First-principles data

Ta₄PdCo₂Se₁₂ [C2/m], r2SCAN structure, axes b < a < c / HSE06 + Boltzmann transport with a constant relaxation time (remark: the same calculation in r2SCAN missed its lab check on Hall coefficients for a constant mean free path; without dispersion, so weakly bound layers or chains may lie too far apart; its Fermi surface is small, so slight doping could change this greatly; this method found a gap on its coarse mesh, which may be false; may not be converged; so anisotropic that a polycrystal's value can lie far from the mean; numerically unsure, as it hardly conducts in one direction) / ordinary Hall coefficient R_0 in the weak-field limit at 295 K, averaged over directions (negative for electron-like carriers): -267 ×10⁻¹⁰ m³/C
Ti2Ni-type PdMg₂, r2SCAN structure / PBEsol + Boltzmann transport with a constant relaxation time (remark: the same calculation in r2SCAN missed its lab check on Hall coefficients for a constant mean free path) / weak-field ordinary Hall coefficient at 295 K: -2.45 ×10⁻¹⁰ m³/C
PdLuGe [Imm2], r2SCAN structure, axes a < c < b / LAK + Boltzmann transport with a constant mean free path (remark: the same calculation in r2SCAN missed its lab check; so anisotropic that a polycrystal's value can lie far from the mean) / ordinary R_H (B ∥ a, B → 0, 295 K): 1.89 ×10⁻¹⁰ m³/C / ordinary Hall coefficient for B ∥ b and ω_cτ ≪ 1 at 295 K (R_H < 0 for electrons): 6.00 ×10⁻¹⁰ m³/C / low-field ordinary Hall coefficient R_H at 295 K for B ∥ c: 4.98 ×10⁻¹⁰ m³/C / ordinary Hall coefficient R_0 in the weak-field limit at 295 K, averaged over directions (negative for electron-like carriers): 4.29 ×10⁻¹⁰ m³/C